* V3Cr2B6 (131) surface (Cmmm), without spin polarization: r²SCAN work function φ 4.8 eV
* Fe2Al4O9 (P-3c1): HSE calculated direct band gap 3.99 eV, crystallographic density Dx 4.46 g/cm^3, formation energy ΔEcp relative to the most competing phases 40 meV per atom
* Ca2V3O8 (C2/m): spin-polarised G₀W₀@HSE06 E(lowest unoccupied d) − E_CBM (G₀W₀/HSE06) 0.00 eV
* Na2Al2TeS3 (Fmm2): HSE calculated band gap Eg 3.6 eV
* Ag2PO3F (C2/c): r²SCAN shear modulus 10 GPa, E-modulus 28 GPa
* ScZr2N3 (Immm): r²SCAN net spin moment 0.0 Bohr magnetons per atom
* Cu2SnSe2S (Cc): r²SCAN heat of formation -0.4 eV per atom
* Co2FeSi (Fm-3m): r²SCAN bulk modulus K 227 GPa
* GaAl4Sb5 (Imm2): r²SCAN net spin moment 0.0 Bohr magnetons per atom
* MgZn2Te3 (101) surface (Cc): r²SCAN specific surface energy 0.3 J/m^2
* cubic Ca3N2: r²SCAN crystallographic density Dx 2.66 g/cm^3, formation energy ΔEcp relative to the most competing phases -63 meV per atom, cohesive energy per atom 4.12 eV per atom; vs experiment: density 2.67 g/cm³ (α, X-ray)
* NaNb6Se8 (P-3): r²SCAN bulk modulus K 84 GPa
* Sr2AsI (R-3m): diffusion Monte Carlo on cohesion (with LDA's fixed nodes, against r2SCAN+rVV10) cohesive energy correction ΔE_coh from diffusion quantum Monte Carlo -0.17 eV per atom
* Cs3YF6 (I4/mmm): r²SCAN net spin moment 0.0 Bohr magnetons per atom
* CdGaSbTe (R3m): r²SCAN crystallographic density Dx 5.62 g/cm^3, formation energy ΔEcp relative to the most competing phases 44 meV per atom, cohesive energy per atom 2.54 eV per atom
* Ta2V2C3 (31-1) surface (C2/m): r²SCAN specific surface energy 2.1 J/m^2